Calculated properties

optB88-vdW//rev-vdW-DF2 gives SiH2CH3* decomposition to CH3* + SiH2* on an Ni-terminated δ-Ni2Si(100) slab with axes labelled so that b < a < c (remark: the same calculation in rev-vdW-DF2 missed its lab check) an activation barrier relative to the adsorbed reactant of 1.07 eV.
PBEsol gives one Cu atom adsorbed on Si(110) with each topmost Si atom capped by a single H (unreacted with the surface) (remark: the same calculation in r2SCAN+rVV10 missed its lab check) an E_b = E_slab + E_atom − E_slab+atom of 2.14 eV.
ωB97M-V with measured sublimation enthalpies and rev-vdW-DF2's formation energy of the solid gives the reaction 2 Sc(MeCp)3(g) + Al(N(CH3)2)3(g) → Sc2Al(s) + 6 cyclo[C(CH2)CHCHCHCH](g) + 3/2 C2H2(g) + 3 HCN(g) + 9 H2(g) (remark: this method missed its lab check) a ΔH(298 K) of reaction of 23.34 eV.
detailed balance with unit sticking on optB88-vdW//rev-vdW-DF2 predicts that CH3 adsorbed on W(110) (remark: the same calculation in rev-vdW-DF2 missed its lab check on binding energies) has a log10 of the rate constant for desorption in s⁻¹ at 200 °C of -10.0, a log10 of the rate constant for desorption in s⁻¹ at 300 °C of -5.3 and a log10 of the rate constant for desorption in s⁻¹ at 400 °C of -2.1.